Computed values

compound	system	theory	remark	result
methylated amorphous SiO<sub>2</sub> with 2.8 Si-CH<sub>3</sub>/nm² and 1.4 OH/nm² (model of SiOCH)	reaction O-H* + Mn(iPr-amd)2 → O-Mn(iPr-amd)* + HiPr-amd (Mn(iPr-amd)2 = bis(N,N'-diisopropylacetamidinato)manganese), 1.45 nm² surface unit cell, gas-phase pressure of 10 Pa	transition-state theory on ωB97M-V//r²SCAN+rVV10	r2SCAN+rVV10 missed its lab check on sticking probabilities; an upper limit; no saddle was found; one patch of a glass that a learned potential made; the slab may have a lower form	log10 of net reaction events per site per second at 150 °C, disregarding competing reactions 4.1; log10 of net reaction events per site per second at 250 °C, disregarding competing reactions 4.1; log10 of net reaction events per site per second at 350 °C, disregarding competing reactions 4.0; log10 of net reaction events per site per second at 450 °C, disregarding competing reactions 4.0
(001)-oriented monoclinic HfO<sub>2</sub> with an aminated surface of 3.8 NH<sub>2</sub> bridges and 3.8 OH bridges per nm²	reaction [C4H9S]* + HfCl4 → Cl* + [C4H9S]HfCl3 at a full inhibitor layer of butanethiol (bound by BuSH + NH2* → C4H9S* + NH3; 3.8 per nm²), less one molecule per cell,, 1.06 nm² surface unit cell, gas-phase pressure of 10 Pa	transition-state theory on r²SCAN+rVV10	not checked against measurements; in the adsorbed product the ligand only bridges to the surface; no saddle was found; the product can fall back, so it assumes a further step that takes 1 s; the products lie above the transition state; the slab has a lower form; with estimated vibrations	log10 of net reaction events per site per second at 150 °C, disregarding competing reactions -9.5; log10 of net reaction events per site per second at 250 °C, disregarding competing reactions -5.9; log10 of net reaction events per site per second at 350 °C, disregarding competing reactions -1.7
bare Ru(0001)	reaction Ru(tmm)(CO)3 → C7H5O3Ru* + H* (by C-H scission; Ru(tmm)(CO)3 = tricarbonyl(trimethylenemethane)ruthenium) at a full inhibitor layer of acetone (bound by acetone → C3H5O* + ½ H2; 4.4 per nm²), less one molecule per cell,, 1.57 nm² cell	rev-vdW-DF2//r²SCAN+rVV10	not checked against measurements; no path to this product was searched; the inhibitors move aside, over an unknown barrier	reaction energy from the separated reactants to the adsorbed products -2.22 eV
clean Rh(111)	reaction Ru(tmm)(CO)3 → C7H5O3Ru* + H* (by C-H scission; Ru(tmm)(CO)3 = tricarbonyl(trimethylenemethane)ruthenium) at a full inhibitor layer of (dimethylamino)trimethylsilane (bound by SiMe3(NMe2) → SiC5H14N* + ½ H2; 2.0 per nm²), 0.99 nm² surface unit cell, gas-phase pressure of 10 Pa	transition-state theory on r²SCAN+rVV10	not checked against measurements; r2SCAN+rVV10's magnetism here may be an artefact; with estimated vibrations	Arrhenius E<sub>a</sub> of the reaction from the adsorbed state at 250 °C 0.95 eV; log₁₀ of the Arrhenius prefactor for the surface reaction starting from the adsorbed state, in s⁻¹, at 250 °C 11.3; log10 of the first-order rate constant for reaction of the adsorbed species, in s⁻¹, at 250 °C 2.2; log10 of the backward rate constant (s⁻¹) at 250 °C 7.8; log10 of the reactive uptake coefficient at 250 °C -8.8
bare Cu(111)	reaction Ru(dmpd)2 → C14H21Ru* + H* (by C-H scission; Ru(dmpd)2 = bis(2,4-dimethylpentadienyl)ruthenium) at a full inhibitor layer of butanethiol (bound by BuSH → C4H9S* + ½ H2; 6.1 per nm²), less one molecule per cell,, 1.48 nm² cell, gas at 10 Pa	transition-state theory on r²SCAN+rVV10	not checked against measurements; a higher saddle may lie on the way; a product has no bond to the surface, and might desorb; a surface atom is drawn up, over an unknown barrier; an unconfirmed saddle; assumes that the H is carried off; with estimated vibrations	log10 of net reaction events per site per second at 150 °C, disregarding competing reactions -38.5; log10 of net reaction events per site per second at 250 °C, disregarding competing reactions -31.3; log10 of net reaction events per site per second at 350 °C, disregarding competing reactions -26.4
hydroxylated m-ZrO<sub>2</sub>(-111), bridging OH coverage 4.5 nm⁻²	reaction O-H* + MoO2(acac)2 → O-MoO2(acac)* + Hacac (MoO2(acac)2 = bis(acetylacetonato)dioxomolybdenum), 1.33 nm² surface unit cell, gas-phase pressure of 10 Pa	transition-state theory on HSE06-D3(BJ)//r²SCAN+rVV10	r2SCAN+rVV10 missed its lab check on sticking probabilities; includes a rearrangement of the surface; with estimated vibrations	Arrhenius E<sub>a</sub> of the reaction from the adsorbed state at 250 °C 0.83 eV; log10 of the first-order rate constant for reaction of the adsorbed species, in s⁻¹, at 250 °C 6.3
bare TiN(100)	reaction 2 C2H5S* → C4H10S* + S* at a full inhibitor layer of ethanethiol (bound by EtSH → C2H5S* + ½ H2; 5.0 per nm²), 1.78 nm² cell	transition-state theory on optB88-vdW//r²SCAN+rVV10	r2SCAN+rVV10 missed its lab check on layers' densities and losses; other bonds change too; the products may lie far above their lowest places; with estimated vibrations	log10 of the backward rate constant (s⁻¹) at 250 °C 1.3
Si(100)-(2×1) surface with one OH and one H per dimer and all OH groups aligned on one side of the row	HfCl4 adsorbed on a full inhibitor layer of (dimethylamino)trimethylsilane (bound by SiMe3(NMe2) + H* → SiC3H9* + C2H7N; 3.4 per nm²), less one molecule per cell,, 1.18 nm² surface unit cell, gas-phase pressure of 10 Pa	transition-state theory on r²SCAN+rVV10	not checked against measurements; with estimated vibrations	log10 θ<sub>mol</sub>,eq (fractional, non-reactive) at 250 °C -4.6
bare W(110)	tris(cyclopentadienyl)lanthanum adsorbed on a full inhibitor layer of aniline (bound by aniline → C6H6N* + ½ H2; 2.7 per nm²), less one molecule per cell,, 1.48 nm² cell	r²SCAN+rVV10	not checked against measurements	adsorption energy of the intact molecule, negative when bound -1.95 eV
a-Al<sub>2</sub>O<sub>3</sub> with 7.2 OH nm⁻², bearing O-Ru(C<sub>5</sub>H<sub>5</sub>)* from O-H* + RuCp2 → O-Ru(C<sub>5</sub>H<sub>5</sub>)* + CpH	reaction Ru(C5H5)* + H2 → RuH(C5H5)* + H* (with that H on an atom that held the fragment), 1.11 nm² surface unit cell, gas-phase pressure of 10 Pa	transition-state theory on optB88-vdW//r²SCAN+rVV10	not checked against measurements; a bond of the adsorbed molecule is much longer than in the gas; one patch of a glass that a learned potential made; the product can fall back, so it assumes a further step that takes 1 s; the slab has a lower form	log10 of net reaction events per site per second at 150 °C, disregarding competing reactions -16.0; log10 of net reaction events per site per second at 250 °C, disregarding competing reactions -15.0; log10 of net reaction events per site per second at 350 °C, disregarding competing reactions -14.3; log10 of net reaction events per site per second at 450 °C, disregarding competing reactions -13.8
a-Si<sub>3</sub>N<sub>4</sub> with an areal density of 4.3 per nm² for NH<sub>2</sub> and 4.3 per nm² for NH	tricarbonyl(trimethylenemethane)ruthenium adsorbed on a full inhibitor layer of 1,2-ethanedithiol (bound by ethanedithiol + NH2* → C2H5S2* + NH3; 3.4 per nm²), simulation cell cross-section 1.16 nm²	transition-state theory on optB88-vdW//r²SCAN+rVV10	not checked against measurements; one patch of a glass that a learned potential made; the reference layer relaxed to a lower form; the slab has a lower form; with estimated vibrations	decadic logarithm of the molecular desorption rate constant in s⁻¹ at 150 °C 10.8; decadic logarithm of the molecular desorption rate constant in s⁻¹ at 250 °C 12.1; decadic logarithm of the molecular desorption rate constant in s⁻¹ at 350 °C 13.0
amorphous WO<sub>3</sub> slab with a surface OH density of 4.1 per nm², modeling the native oxide on tungsten	reaction O-[C5H13O2Si]* + MoO2Cl2 → O-MoO2Cl* + [C5H13O2Si]Cl at a full inhibitor layer of trimethoxy(propyl)silane (bound by Si(nPr)(OMe)3 + H* → SiC5H13O2* + CH4O; 2.0 per nm²), simulation cell cross-section 1.46 nm²	rev-vdW-DF2//r²SCAN+rVV10	not checked against measurements; an unconfirmed saddle; one patch of a glass that a learned potential made	E<sub>TS</sub> − E(separated reactants) 1.17 eV; surface reaction barrier starting from the adsorbed state 1.71 eV